Simulation summary

polar Pca2₁ HfO2 containing Gd on 12.5% of cation sites together with compensating O-site vacancies on 3.12% of O sites, (001) film, +2% epitaxial strain, one Hf28Gd4O62 SQS supercell by r2SCAN+rVV10 -> mean Born dynamical charge of Gd 3.98 e, mean Born dynamical charge of Hf 5.13 e, mean Born dynamical charge of O -2.58 e
monoclinic (P21/c) Hf0.5Zr0.5O2 with Gd on 12.5% of the cation sites and compensating vacancies on 3.12% of the O sites, clamped to the polar phase's (001) plane at +2% biaxial strain, in its own lowest orientation, one quasi-random Hf14Zr14Gd4O62 cell by r2SCAN+rVV10 -> mean Born dynamical charge of Gd 3.99 e, mean Born dynamical charge of Hf 5.12 e, mean Born dynamical charge of Zr 5.19 e, mean Born dynamical charge of O -2.59 e
Gd–Ti co-doped polar o-phase ZrO2 (Pca2_1) with Gd on 12.5% and Ti on 6.25% of cation sites, compensated by vacancies on 3.12% of O sites, fully relaxed, single Zr26Gd4Ti2O62 SQS by r2SCAN+rVV10 (remark: the polar phase is strongly distorted) -> mean Born dynamical charge of Gd 4.09 e, mean Born dynamical charge of Zr 5.34 e, mean Born dynamical charge of Ti 4.92 e, mean Born dynamical charge of O -2.66 e
Gd/F co-substituted tetragonal HfO2 of space group P42/nmc, with Gd on 3.12% of cation sites and F on 1.56% of anion sites, fully relaxed, single Hf31GdO63F SQS by r2SCAN+rVV10 (remark: the cell is held, and may deform if free) -> mean Born dynamical charge of Gd 4.04 e, mean Born dynamical charge of Hf 5.26 e, mean Born dynamical charge of O -2.62 e, mean Born dynamical charge of F -1.61 e
gadolinium-doped HfO2, monoclinic P21/c polymorph, 6.25% cation-site substitution, 1.56% of O sites vacant as compensation, fully relaxed, single Hf30Gd2O63 SQS by r2SCAN+rVV10 -> mean Born dynamical charge of Gd 3.93 e, mean Born dynamical charge of Hf 5.11 e, mean Born dynamical charge of O -2.56 e
ZrO2:(Gd,F) in the polar Pca2₁ phase, 12.5% cation-site Gd and 6.25% anion-site F, fully relaxed, single Zr28Gd4O60F4 SQS by r2SCAN+rVV10 -> mean Born dynamical charge of Gd 4.05 e, mean Born dynamical charge of Zr 5.31 e, mean Born dynamical charge of O -2.64 e, mean Born dynamical charge of F -1.55 e
gadolinium-doped Hf0.5Zr0.5O2, monoclinic P21/c polymorph, 6.25% cation-site substitution, 1.56% of O sites vacant as compensation, Hf15Zr15Gd2O63 SQS supercell, one configuration, matched to the polar phase's (111) plane at +3% biaxial strain, own lowest-energy orientation by r2SCAN+rVV10 -> mean Born dynamical charge of Gd 3.96 e, mean Born dynamical charge of Hf 5.16 e, mean Born dynamical charge of Zr 5.24 e, mean Born dynamical charge of O -2.60 e